Au3TaSe4(100) in P-43m, cubic was studied in r2SCAN+rVV10, where its VBM depth below vacuum equals 4.69 eV.

Within r2SCAN+rVV10, Tl6Cd2Br3Cl7(010) in Cm, monoclinic is found to have a VBM depth below vacuum of 6.28 eV.

Na2Zr7N10(001) in P21/m, monoclinic was studied in r2SCAN meta-GGA, where its VBM depth below vacuum equals 1.48 eV.

Within r2SCAN+rVV10, PtSiS(100) in P213, cubic is found to have a VBM depth below vacuum of 5.69 eV.

Within r2SCAN meta-GGA, LiAuGa2O4(01-12) in P-3m1, trigonal is found to have a VBM depth below vacuum of 4.47 eV.

Within r2SCAN meta-GGA, Sr2As7I(110) in P213, cubic is found to have a VBM depth below vacuum of 4.76 eV.

The (1-12) surface of SrYMgTaO6 in P-1 was studied in r2SCAN meta-GGA, where its VBM depth below vacuum equals 6.02 eV.

BeSnAsP(010) in Cc, monoclinic was studied in r2SCAN meta-GGA, where its VBM depth below vacuum equals 5.24 eV.